{"compound": "AuLaS₂ (010)", "space_group": "C2/m", "system": "d_slab = 6.9 Å", "method": "r²SCAN+D3(BJ)", "E_vac − E_VBM [eV]": 4.94}
{"compound": "Ge₂Si (100)", "space_group": "P2₁", "system": "11.7-Å-thick slab passivated with hydrogen", "method": "HSE06 hybrid DFT", "E_vac − E_VBM [eV]": 5.24}
{"compound": "SnPb₃S₄ (010)", "space_group": "C2/m", "system": "d_slab = 8.3 Å", "method": "r²SCAN+SOC", "E_vac − E_VBM [eV]": 4.71}
{"compound": "Na5GaGe2", "space_group": "P21/m", "system": "(001) surface, 8.1 Å film", "method": "r2SCAN meta-GGA", "E_vac − E_VBM [eV]": 2.64}
{"compound": "antifluorite potassium polonide (111)", "system": "d_slab = 4.8 Å", "method": "HSE06 hybrid DFT", "E_vac − E_VBM [eV]": 3.75}
{"compound": "Tl₃SeF (010)", "space_group": "P2₁/m", "system": "d_slab = 8.5 Å", "method": "r2SCAN meta-GGA", "E_vac − E_VBM [eV]": 4.53}
{"compound": "CuAsSe₂ (100)", "space_group": "Pna2₁", "system": "d_slab = 3.8 Å", "method": "DFT (PBEsol)", "E_vac − E_VBM [eV]": 4.84}
{"compound": "Cs4RbCuSb2", "space_group": "R-3m", "system": "(10-10) surface, 9.1 Å film", "method": "r2SCAN meta-GGA", "E_vac − E_VBM [eV]": 1.41}
{"compound": "La2SeF2Cl2", "space_group": "R-3m", "system": "sheet, 2 layers", "method": "rVV10", "E_vac − E_VBM [eV]": 6.78}
{"compound": "HfCu₂Se₃ (110)", "space_group": "C2/m", "system": "d_slab = 3.7 Å", "method": "DFT (PBEsol)", "E_vac − E_VBM [eV]": 5.43}
{"compound": "Bi₂CaO₄ (001)", "space_group": "C2/m", "system": "d_slab = 12.2 Å", "method": "r²SCAN+rVV10", "E_vac − E_VBM [eV]": 5.82}
{"compound": "InCdCsP₂ (100)", "space_group": "C2/m", "system": "d_slab = 20.5 Å", "method": "PBEsol+D3", "E_vac − E_VBM [eV]": 3.58}